| Compound | Space group | Method | Result |
|---|---|---|---|
| Cs2WO4 | Fddd | r2SCAN+rVV10 | crystallographic density Dx 5.02 g/cm³; cohesion energy 5.43 eV/atom |
| orthorhombic Cd2I6Pd | F222 | PBE | crystallographic density Dx 2.45 g/cm³; signed distance to the hull of all other phases (positive above) 20 meV per atom; cohesion energy 1.93 eV/atom |
| monoclinic Bi3Te10Tl5Tm2 | P2/m | r2SCAN+rVV10 | crystallographic density Dx 7.95 g/cm³ |
| monoclinic F5ThTl | C2/m | r²SCAN | crystallographic density Dx 7.48 g/cm³; cohesion energy 5.50 eV/atom |